{"compound": "trigonal Ga4SeS3", "space_group": "P3m1, No. 156", "system": "(0001) biaxial strain, ε_∥ = -2.4%", "method": "DFT (LDA)", "theoretical widest gap near the Fermi level [eV]": 1.556, "theoretical gap between filled and empty levels [eV]": 1.556}
{"compound": "rhombohedral ScAl3O6", "space_group": "R3, No. 146", "system": "F-for-O substitution (site 1 of 2), on 1 of 24 sublattice sites", "method": "hybrid DFT (HSE06)", "theoretical widest gap near the Fermi level [eV]": 6.569, "theoretical gap between filled and empty levels [eV]": 0.029, "net spin moment of the cell [μB]": 0.999, "largest spin moment on one atom [μB]": 0.351}
{"compound": "monoclinic Sn4SiGeN8", "space_group": "Pm, No. 6", "method": "hybrid DFT (HSE06)", "theoretical widest gap near the Fermi level [eV]": 1.969, "theoretical gap between filled and empty levels [eV]": 1.969}
{"compound": "triclinic In4YGaAl6N12", "space_group": "P1, No. 1", "system": "neutral antisite Ga on the In sublattice (site 1 of 4), simulation box of 24 atoms", "method": "DFT-PBEsol", "theoretical widest gap near the Fermi level [eV]": 1.718, "theoretical gap between filled and empty levels [eV]": 1.718}
{"compound": "trigonal Cd3Se2Te", "space_group": "P3m1, No. 156", "method": "r2SCAN0", "theoretical widest gap near the Fermi level [eV]": 1.960, "theoretical gap between filled and empty levels [eV]": 1.960}
{"compound": "monoclinic Sb6SSe2Te6", "space_group": "Cm, No. 8", "system": "neutral antisite S on the Se sublattice, simulation box of 30 atoms", "method": "HSE06@PBE", "theoretical widest gap near the Fermi level [eV]": 0.878, "theoretical gap between filled and empty levels [eV]": 0.878}
{"compound": "GeS", "system": "Te-for-S substitution in a sheet, on 1 of 16 sublattice sites", "method": "hybrid DFT (HSE06)", "theoretical widest gap near the Fermi level [eV]": 1.704, "theoretical gap between filled and empty levels [eV]": 1.704}
{"compound": "orthorhombic TiP2S6", "space_group": "Fdd2, No. 43", "system": "neutral missing Ti atom, simulation box of 36 atoms", "method": "HSEsol", "theoretical widest gap near the Fermi level [eV]": 1.802, "theoretical gap between filled and empty levels [eV]": 1.802}